Simulation summary

According to r2SCAN+rVV10, the band of the umbrella of CH3 bonded to C (mixed with the wag of CH2 bonded to C and O; 3 modes per cell) at the reacting site after the step O-H* + Hf(OEt)4 → O-Hf(OEt)3* + EtOH on alpha-cristobalite SiO2 (101) surface carrying 4.9 × 10¹⁴ single silanols/cm² (A_cell = 1.6 nm²) (remark: such values missed their lab check in r2SCAN+rVV10; the product may have lower forms) has a lowest harmonic frequency in the band of 1371 cm-1 and a highest harmonic frequency in the band of 1381 cm-1.